Compound	Symmetry	System	Theory	Remark	top zone-centre optical mode [cm-1]
GeSi10C	P3m1	-	DFT-r2SCAN	without LO-TO splitting	736
CSi9	I-4	-	PET-OMAD-S (machine-learned potential)	without LO-TO splitting	684
Sr4CdHgAs4	Cm	-0.5% biaxial strain in the (001) plane	DFT-r2SCAN	without LO-TO splitting	181
WC-type NbN	-	-3% [11-20] uniaxial strain	AM05	without LO-TO splitting	560
LaAu2Zn2B	P4/mmm	-	MACE-MPA-0 (machine-learned potential)	without LO-TO splitting	380
MgCd2S2Se	Imm2	at 3 GPa	PET-MAD-S 1.6+D3(BJ) (machine-learned potential)	without LO-TO splitting	377
solid hydrogen peroxide (HO)	P41212	at 2 GPa	MACE-MPA-0+D3(BJ) (machine-learned potential)	without LO-TO splitting	3074
Ti3Mo2	R-3m	(0001) in-plane biaxial strain of +2%	EAM (force field)	without LO-TO splitting	310
CaSiP2O8	C2/m	-	MACE-MPA-0 (machine-learned potential)	without LO-TO splitting	1170
SiH3I	Pmn2_1	pressurized to 1.5 GPa	CHGNet 0.3.0+D3(BJ) (machine-learned potential)	without LO-TO splitting	2483
NaNiO2	P2_1/c	shear strain of +3% between the [100] and [010] directions	PET-OMat-S (machine-learned potential)	without LO-TO splitting	550
CdMgSSe	P3m1	-	DFT-r2SCAN	without LO-TO splitting	379